Calculated properties

- hydroxylated α-cristobalite SiO2(101) (single silanols, 4.9 OH/nm²), band of the bend of OH bonded to Hf (mixed with the torsion of OH bonded to Si; one mode per cell) at the reacting site after the step Hf-O-H* + HfCl4 → Hf-O-HfCl3* + HCl (earlier: HfCl4 binds at O-H and loses Cl as HCl, then H2O replaces the grafted group's Cl with OH, releasing HCl (three times)), supercell cross-section 1.6 nm²: rev-vdW-DF2 (remark: not checked against measurements; the product may have lower forms) IR intensity per cell from the dynamic dipole normal to the surface 4.8 km/mol
- V_Si–H complex near the interface of HfSiO4 on Si(001), 3.1 Å inside the Si from interface 1, where its top (001) surface meets HfSiO4: hybrid DFT (HSE06) (remark: one site in one model; includes a wider rearrangement of the stack; the defect moves or rebonds away from this site; not checked against measurements) dissociation energy for release of a free H atom, defect charge q = 0 in both initial and final states 1.89 eV, dissociation energy for release of a free H atom, defect charge q = -1 in both initial and final states 2.50 eV, binding energy referenced to a single H atom in vacuum (Fermi level midway between the Si VBM and CBM, positive for exothermic binding) 1.89 eV, H binding energy with respect to the isolated atom, Fermi energy at the conduction-band edge of Si (positive if binding is favourable) 2.27 eV
- amorphous Ga-Zn-O with Ga:Zn = 1:1, Zn atom (bonded to 4 O; 2.80 Å from the defect) at an O vacancy (charge +2; the missing O was bonded to 1 Ga and 3 Zn; nearest metals Ga at 2.2 Å, Zn at 2.7 Å, Zn at 2.8 Å, Zn at 2.8 Å and Zn at 3.1 Å): LAK on r2SCAN geometries (remark: such values missed their lab check; a learned potential made the glass; includes a lasting rearrangement of the glass) ⁶⁷Zn C_Q -13.1 MHz
- the second transition state in the aqueous oxidation of the Si-Si bond of SiF3-SiH2SiH3 (a cluster model of silicon) by HO2⁻, 3 further explicit waters, etchant at 1 mol/L, multistep oxidation; at this point: Si-O forms and 3 H transfers: ωB97M-V/SMD//B3LYP-D4 Wiberg bond order between the central Si and the leaving Si 0.75, central Si atomic charge (IAO) 1.66 e, q_IAO(leaving Si) 0.04 e, Wiberg bond order of the Si–O bond being formed 0.48
- tantalum monocarbide (Fm-3m, #225), vacancy-assisted Fe migration, replacing carbon, with a carbon-site vacancy as its partner: DFT (r2SCAN) Bader charge on Fe in the most stable configuration -1.34 e, Fe magnetic moment in the lowest-energy configuration 0 μ_B, defect relaxation volume in the ground state 6.5 Å3, shortest Fe-Ta distance in the lowest-energy state 2.31 Å
- non-polar orthorhombic (Pbcn) Hf0.5Zr0.5O2 with Sn on 6.25% of the cation sites, clamped to the polar phase's (111) plane at +2% biaxial strain, in its own lowest orientation, one quasi-random Hf15Zr15Sn2O64 cell: DFT (PBEsol) (remark: not checked against measurements) ΔE relative to the polar Pca2_1 film 44.9 meV per formula unit
- Al3Ni2 (P-3m1, #164), isolated 0.42 nm thick (10-10) slab, 4-layer slab, Al-terminated on both sides: DFT (r2SCAN) optimized spacing between layers 1 and 2, counted from the top surface 1.042 Å, optimized spacing between layers 2 and 3, counted from the top surface 1.214 Å, optimized spacing between layers 3 and 4, counted from the top surface 1.042 Å
- ordered Ga0.875Al0.125As (F-43m, #216), Zn_{Ga} defect, ordered-alloy host, Wyckoff position 24g, coordinated by 4 As atoms (mean bond length 2.46 Å): DFT (r2SCAN) Bader charge on Zn for defect charge state q = -1 0.58 e
- conversion of adsorbed CH3CH(CH3)OH to adsorbed CH3CH(CH3)O plus adsorbed hydrogen on Ru(0001) covered beforehand by 0.6 p-cymene per nm², 1.59 nm² cell, cymene: p-cymene: optB88-vdW//rev-vdW-DF2 (remark: the same calculation in rev-vdW-DF2 missed its lab check on clean surfaces' barriers) E_TS − E_IS, with the adsorbed reactant as initial state 0.70 eV
- Ti5Si3 (P63/mcm), V migration by the vacancy mechanism, on Ti's site, paired with a vacancy of Ti: PBEsol on r2SCAN geometries (remark: not checked against measurements) vacancy–solute binding energy, positive for attraction 0.02 eV
- Ge(100)-(2×1) with two H atoms per dimer, one at each end, surface Ge atom (bonded to H and 2 Ge, and to N of the adsorbate; level with the adsorbate-free surface's top heavy atom) beside reacted NF3 (split into F2N (on Ge) and F (on Ge)), surface concentration Γ = 0.78 nm⁻²: r2SCAN ΔSCF on r2SCAN+rVV10 geometries (remark: a 3p hole stands in for the 3d one; other products may be lower) binding energy E_b of the germanium 3d5/2 level with respect to the vacuum level of the surface without adsorbates (calibrated to one measured line) 34.15 eV, E_B(Ge 3d5/2) − E_B(substrate Ge 3d5/2) 0.49 eV, initial-state part of BE(Ge 3d5/2) − BE(substrate Ge 3d5/2) 0.14 eV, ΔBE_final(Ge 3d5/2) vs. substrate peak 0.35 eV
- m-zirconium oxide, N_{O}–Y_{Zr} pair, charge +3, at a 3-fold site of O, C1 symmetry, local vibrational mode: the 2nd highest of 2, an asymmetric O-N-O stretch: DFT (r2SCAN) (remark: its lab check passed, but had no case like this) harmonic frequency 934 cm-1, harmonic vibrational frequency with the defect's ¹⁴N replaced by ¹⁵N 915 cm-1
- silicon carbide (P63mc, #186), interstitial He at the (5,3) triple Shockley stacking fault on the (0001) plane, 4H stacking, Zhdanov indices ordered towards the Si face, total charge 0 e: PBEsol on rescaled r2SCAN geometries (VASP) (remark: not checked against measurements) segregation energy at the lowest site near the fault centre, negative if bound -0.005 eV
- amorphous In-Ga-O with In:Ga = 1:2, Ga atom (with a share of the trapped electrons; neighbours O at 1.86, 1.93 and 2.01 Å; nearest metal Ga at 2.59 Å; 2.78 Å from the defect) at interstitial H (charge -1; as a hydroxyl; nearest metals Ga at 2.5 Å, In at 2.7 Å, Ga at 2.8 Å, Ga at 3.0 Å and In at 3.1 Å): r2SCAN ΔSCF (remark: not checked against measurements; a learned potential made the glass; metals trap two of the electrons, and in HSE06 such forms are almost never as stable as charge +1; without the cell's charged background, about 0.2 eV higher per unit of positive charge) E_B(Ga 2p) − ⟨E_B(Ga 2p, defect-free film)⟩ -0.77 eV
- N on O's site near the interface of amorphous Al2O3 on amorphous InGaZn4O7, 2.2 Å into the amorphous InGaZn4O7 from interface 1, at a site bonded to 4 Zn, Fermi level at the VBM of amorphous InGaZn4O7, against N2 molecules and O2 molecules: hybrid DFT (HSE06) (remark: one site in one model; includes a wider rearrangement of the stack; not checked against measurements) formation energy, charge state +5 -2.19 eV, formation energy, charge state +4 -1.03 eV
- reaction Ru(dmbd)(CO)3* → Ru(dmbd)(CO)2* + CO* on Al/Ru-terminated RuAl(110), dmbd: 2,3-dimethylbutadiene: r2SCAN+rVV10//rev-vdW-DF2 (remark: this method puts whole depositions too far uphill; the slab's lower magnetic state isn't used) reaction energy relative to isolated adsorbed species, without coadsorbate interactions -1.40 eV
- HfN (Fm-3m), Rh on Hf's site: RPBE on r2SCAN geometries (remark: not checked against measurements) Rh impurity formation energy, referenced to bulk Rh and bulk Hf 3.29 eV
- rutile stannic oxide (P42/mnm, #136), Ni_{Sn} defect, charge +1, spin 1/2, about C2v symmetry, nucleus: Sn with 6 O at 2.02 to 2.30 Å, 2.3 Å from the atom with the most spin, mean of 2 alike: PBEsol on HSE06 geometries (remark: the isotropic part lacks core polarization) a_iso(¹¹⁹Sn) 92.0 MHz, A_dip(¹¹⁹Sn) (A∥ = A_iso + 2A_dip) 2.99 MHz
- monoclinic hafnium dioxide (P21/c, #14), Ti_{Hf}–F_{i} pair, charge -2, spin 1/2, about C1 symmetry, nucleus: Hf with 7 O at 2.01 to 2.32 Å, 3.72 Å from the atom with the most spin: r2SCAN on HSE06 geometries spin density integrated over the atom's Voronoi cell 0.006 electrons
- oxidation of the Si-Si bond of SiF2-Si by H2O2 with HF in water, on an edge of a ten-atom silicon cage capped with H as on a (100) face (cluster model), 3 additional explicit water molecules, 1 M preassociated etchant, stepwise oxidation: LC-ωPBE-D3(BJ)/SMD//B3LYP-D4 (remark: this method missed its lab check) ΔG‡ at 25 °C (maximum rise in G from the reactants or any prior minimum) 72.2 kJ/mol, per-bond log10 TST rate (rate in s⁻¹) for 1 M preassociated etchant at T = 25 °C 0.1
- AlSc (Pm-3m, #221), S_{i} defect, lowest-energy site, S coordinated by 2 Al and 4 Sc, relative to gas-phase S2: DFT (r2SCAN) (remark: not checked against measurements) heat of solution without zero-point correction -1.06 eV, heat of solution with zero-point correction -1.01 eV
- In-Ga-Zn oxide (amorphous, 1:4:1 metal atomic ratio), O atom (bonded to 2 Ga and 1 Zn at 1.86 to 2.03 Å), sample 6, generated by quenching, no defect introduced: HSE06 on r2SCAN geometries (remark: such values missed their lab check; a learned potential made the glass; the sign means little, as η is near 1) NQCC C_Q for ¹⁷O -5.56 MHz
- Si–N bond rupture upon HF attack on the silicon nitride model compound Si(NH2)2(OH)-NHSiH3 in aqueous media, 1 extra explicit H2O, 1 M etchant, associative mechanism: LC-ωPBE-D3(BJ)/SMD//B3LYP-D4 (remark: this method missed its lab check) ΔG of the reactant complex vs. separated reactants (25 °C) 0.1 kJ/mol, ΔG of TS1 for Si-F bond formation at 25 °C with respect to the separate reactants 15.2 kJ/mol, G(first intermediate, adduct) − G(separated reactants) at 25 °C -55.5 kJ/mol, free energy of the second transition state (2 hydrogen transfers) with respect to the isolated reactants at 25 °C 18.3 kJ/mol, G(INT2, adduct) − G(separated reactants) at 25 °C -2.3 kJ/mol, G_rel of the 3rd TS (Si-N bond-breaking step, T = 25 °C, zero at isolated reactants) 9.8 kJ/mol
- reaction Co(iPr-amd)2(g) → Co(s) + 15/2 C(s) + 2 N2(g) + 17/2 CH4(g), iPr-amd: N,N'-diisopropylacetamidinate: r2SCAN+rVV10//rev-vdW-DF2 (remark: this method missed its lab check, putting depositions too far uphill) electronic energy change of the reaction, ΔE -3.90 eV, reaction free energy at 200 °C with each gas at 1 bar -10.94 eV, reaction free energy at 300 °C with each gas at 1 bar -12.23 eV, reaction free energy at 400 °C with each gas at 1 bar -13.49 eV